Computed values

- rhombohedral H3B7O9 (R3, no. 146): DFT-PBE theoretical density 0.73 g/cm3, signed distance to the hull of all other phases (positive above) 26 meV per atom, cohesive energy (E_coh) 5.99 eV/atom
- monoclinic Cu6NaAs3 (Cm, no. 8): DFT-r2SCAN theoretical density 6.10 g/cm3, signed distance to the hull of all other phases (positive above) 24 meV per atom, cohesive energy (E_coh) 3.42 eV/atom, density of states at the Fermi level 0.31 per eV per atom